Simulation summary

Within r2SCAN, SrRu2O6 in P-31m is found to have a net magnetic moment of 0.00 μB per atom.
Within r2SCAN, GaV3C in Cmcm is found to have a net magnetic moment of 0.00 μB per atom.
Hf3ScN4 in R-3m was studied in r2SCAN, where its net magnetic moment equals 0.00 μB per atom.
Within r2SCAN, GeSi2Se6 in C2/c is found to have a net magnetic moment of 0.00 μB per atom.
Within r²SCAN+rVV10, Cu2CsI3 in Cmcm is found to have a net magnetic moment of 0.00 μB per atom.
Within HSE06+D3, As4S3 in Pnma is found to have a net magnetic moment of 0.00 μB per atom.
Within r2SCAN, ScAsO3 in R3m is found to have a net magnetic moment of 0.00 μB per atom.
phosphoryl dibromide fluoride (POBr2F) in P21/c was studied in HSE06+D3, where its net magnetic moment equals 0.00 μB per atom.
Ruddlesden-Popper ZrBa2O4 was studied in HSE06, where its net magnetic moment equals 0.00 μB per atom.
Within r²SCAN+rVV10, barium zinc oxide (BaZnO2) in P3121 is found to have a net magnetic moment of 0.00 μB per atom.
Within r2SCAN, V3Te4 in C2/m (remark: the magnetic order is undecided) is found to have a net magnetic moment of 1.00 μB per atom.
PbCo6La12 in Im-3 was studied in r2SCAN, where its net magnetic moment equals 0.03 μB per atom.
orthorhombic calcium titanium oxide in Pnma was studied in r2SCAN, where its net magnetic moment equals 0.00 μB per atom.
Within r²SCAN+rVV10, Ag2CdSnTe4 in I-42m is found to have a net magnetic moment of 0.00 μB per atom.
CdMnS2 in P3m1 was studied in r2SCAN, where its net magnetic moment equals 0.00 μB per atom.
Within HSE06, chromium(III) tantalate (CrTaO4) in I41md (remark: the magnetic order is undecided) is found to have a net magnetic moment of 0.00 μB per atom.
Within r²SCAN+rVV10, half-Heusler RhThSb is found to have a net magnetic moment of 0.00 μB per atom.
Within r2SCAN, Zr2S3 in C2/m is found to have a net magnetic moment of 0.00 μB per atom.
Within r2SCAN, YLi2S3 in P-1 is found to have a net magnetic moment of 0.00 μB per atom.
NiVO4 in C2/c was studied in r2SCAN, where its net magnetic moment equals 0.00 μB per atom.
Ag2InAlSe4 in I-4 was studied in HSE06+D3, where its net magnetic moment equals 0.00 μB per atom.
Within r2SCAN, antiperovskite K3OBr is found to have a net magnetic moment of 0.00 μB per atom.
Within r2SCAN, Al7Co2Fe2 in C2/m is found to have a net magnetic moment of 0.46 μB per atom.
PtCa2Si2 in Immm was studied in r2SCAN, where its net magnetic moment equals 0.00 μB per atom.
Within r2SCAN, Sr3Ir4Si4 in I-43m is found to have a net magnetic moment of 0.00 μB per atom.
Within r2SCAN, Nb3SeS3 in P21/m is found to have a net magnetic moment of 0.00 μB per atom.
In3Tm2 in Fdd2 was studied in r2SCAN (remark: 4f moments left out), where its net magnetic moment equals 0.00 μB per atom.
Within r²SCAN+U, Cu2Sr4O7 in P21/c is found to have a net magnetic moment of 0.00 μB per atom.
Al3PdLa in I4mm was studied in r2SCAN, where its net magnetic moment equals 0.00 μB per atom.
TmMn4Si2 in P42/mnm was studied in r2SCAN (remark: 4f moments left out), where its net magnetic moment equals 0.00 μB per atom.
InAg2BO4 in I-4 was studied in r2SCAN, where its net magnetic moment equals 0.00 μB per atom.
ZnTi2Ge3 in Amm2 was studied in r2SCAN, where its net magnetic moment equals 0.00 μB per atom.